DFT results

* Si3N4 on (001)-oriented Si, Si atom (bonded to 4 N at 1.72 to 1.88 Å; 2.3 Å from the defect's centre; 3.6 Å into the amorphous Si3N4 from the interface) at interstitial H (charge +1; 1.5 Å into the amorphous Si3N4 from the interface) in a stack: r2SCAN ΔSCF on HSE06 geometries (remark: atoms' shifts narrowly missed their lab check; one small model of the interface; the frozen core made Si's shifts 12% too large in test molecules; includes this model's interface dipole) Si 2p core-level binding-energy shift ΔE_B from the average peak position inside the pristine silicon 3.81 eV
* gaseous IrCl(OH), name: chloro(hydroxo)iridium: ωB97X-D3(BJ) Hirshfeld charge of the iridium atom 0.30 e, Hirshfeld charge of the chlorine atom -0.17 e, Hirshfeld charge on the hydroxyl group -0.13 e, Hirshfeld N_α − N_β for the Ir atom 2.41, Hirshfeld N_α − N_β for the Cl atom 0.27, Hirshfeld spin density on the hydroxide ligand 0.31
* bare (100) face of TiN, MoO2Cl2 adsorbed on a full inhibitor layer of pyridine (bound by pyridine → C5H4N* + ½ H2; 4.5 per nm²), less one molecule per cell,, A = 1.78 nm² per cell: rev-vdW-DF2//r2SCAN+rVV10 (remark: not checked against measurements; the adsorbed precursor is ionized, so this holds only at about one per cell) non-dissociative adsorption energy (negative if bound) -1.00 eV
* aqueous conversion of [Sb(OH)(H2O)4]²⁺ (distorted square pyramidal, singlet) to [Sb(OH)(H2O)5]²⁺ (pentagonal pyramidal, singlet), reaction balanced with liquid water: r2SCAN-D4/SMD//B3LYP-D4 with no outer waters (remark: not checked against measurements) standard-state Gibbs free energy change (25 °C) -3.9 kJ/mol
* cleavage of the Si–H bond in the Si(SiH3)(OH)2–H cluster model of silicon by F⁻ in aqueous solution, associative attack at 1 molar etchant, with 3 more water molecules included explicitly: ωB97M-V/SMD//B3LYP-D4 (remark: this method missed its lab check) Gibbs free energy of the reactant complex relative to the separated reactants at 25 °C 15.4 kJ/mol, ΔG of TS1 for Si-F bond formation at 25 °C with respect to the separate reactants 32.5 kJ/mol, Gibbs free energy of the first intermediate (adduct) relative to the separated reactants at 25 °C 25.5 kJ/mol, Gibbs free energy change ΔG on going from the separated reactants to the second TS (Si–H scission) at 25 °C 64.7 kJ/mol, ΔG(separated reactants → Int2) at 25 °C, with the bond cleaved and a new substituent on the central atom 60.5 kJ/mol, free energy of the H-transfer transition state TS3 relative to the isolated reactants at 25 °C 68.2 kJ/mol
* decomposition of the SiH adsorbate to H and Si adatoms on cobalt (0001): optB88-vdW//rev-vdW-DF2 (remark: the same calculation in rev-vdW-DF2 missed its lab check; the saddle is mainly another motion than the bond's breaking) forward activation barrier from the adsorbed reactant 0.51 eV
* the gas-phase dissociative ionization e⁻ + SiCl3(OAc) → SiCl3⁺ + OAc + 2 e⁻: B2GP-PLYP-D3(BJ)//ωB97X-D3(BJ) (remark: not checked against measurements) 0 K thermochemical threshold energy 12.77 eV
* w-Ga0.75Sc0.25N:La with La at 4.17% of cation sites, unstressed single-domain crystal, disorder represented by a single Ga34Sc12La2N48 quasirandom cell: DFT-HSE06 (remark: not checked against measurements) piezoelectric modulus e33 1.58 C/m2, piezoelectric modulus e31 -0.50 C/m2, piezoelectric modulus e15 -0.30 C/m2, substrate-clamped piezoelectric coefficient (e31,f) -1.23 C/m2
* reaction [Ge(C2H3O2)(OH)4]⁻ + H2O ⇌ [Ge(C2H3O2)(OH)5]²⁻ + H⁺ in aqueous solution, ligand, in any protonation state: acetate: r2SCAN-D4/SMD//B3LYP-D4 with 12 explicit outer waters (remark: the same calculation in ωB97M-V/SMD missed its lab check; the method's mean absolute error on like measurements is 2.6 log units) acidity constant pK_a at 25 °C 8.3
* O dangling bond (backed by one Si) near the interface of SiO2 on Si(001) under 1.5% biaxial compression, 5.4 Å into the a-SiO2 from interface 1: TASK (remark: one site in one model; one charge is only metastable; a nearby site is lower; a lower state of another sort isn't counted; the same calculation in HSE06 missed its lab check) thermodynamic transition level ε(0/-1) relative to the Si valence band maximum -0.71 eV
* the gas-phase dissociative ionization e⁻ + 2-C5F8 → CF3CF2CCCF2 + F⁺ + 2 e⁻, parent molecule: octafluoro-2-pentyne: B2GP-PLYP-D3(BJ)//ωB97X-D3(BJ) (remark: this method's mean absolute error is over its lab check's limit) 0 K thermochemical threshold energy 22.23 eV
* gas-phase reaction In(nacnac) → In + nacnac, nacnac: N,N'-dimethyl-2,4-pentanediiminato: a collision-limit estimate on ωB97M-V//PBE0-D3(BJ) (remark: not checked against measurements; spin-orbit coupling is treated only roughly) log10 of the upper limit to the high-pressure-limit rate constant (s⁻¹) at 200 °C -17.8, log10 of the upper limit to the high-pressure-limit rate constant (s⁻¹) at 300 °C -11.6, log10 of the upper limit to the high-pressure-limit rate constant (s⁻¹) at 400 °C -7.3
* amorphous oxide of In and Ga in the atomic ratio 1:1, O atom (bonded to 1 In and 2 Ga; to 1 In and 3 Ga without the defect; 3.25 Å from the defect) at interstitial H (charge +1; as a hydroxyl; nearest metals Ga at 2.4 Å, In at 2.7 Å, Ga at 2.8 Å, In at 2.9 Å and In at 3.1 Å): DFT-r2SCAN (remark: such values missed their lab check; a learned potential made the glass; includes a lasting rearrangement of the glass) oxygen-17 quadrupolar coupling C_Q 3.81 MHz, asymmetry parameter of the nuclear quadrupole interaction 0.49
* amorphous SiO2 with 4.1 OH/nm², reaction [C2H3O2]* + MoOF4 → F* + [C2H3O2]MoOF3 at a full inhibitor layer of acetic acid (bound by AcOH + OH* → C2H3O2* + H2O; 3.4 per nm²), less one molecule per cell,, supercell area 1.45 nm², p_gas = 10 Pa: transition-state theory on rev-vdW-DF2//r2SCAN+rVV10 (remark: not checked against measurements; from a constrained structure, not a true saddle; one patch of a glass that a learned potential made; the slab has a lower form; with estimated vibrations) common logarithm of the net per-site reaction rate in s⁻¹ at 250 °C, competition from other reactions ignored 1.1, common logarithm of the net per-site reaction rate in s⁻¹ at 400 °C, competition from other reactions ignored 0.7, common logarithm of the net per-site reaction rate in s⁻¹ at 550 °C, competition from other reactions ignored 0.4
* gas-phase dissociative electron attachment e⁻ + SnMe2(vinyl) → SnMe2⁻ + C2H3: CCSD(T)//ωB97X-D3(BJ) (remark: not checked against measurements) 0 K thermochemical threshold energy 1.25 eV
* w-GaN:Sc with Sc at 8.33% of cation sites, (0001) film, 0% epitaxial strain, one Ga44Sc4N48 SQS supercell: DFT-PBEsol (remark: not checked against measurements) lattice parameter a 3.210 Å, c-axis lattice parameter 5.197 Å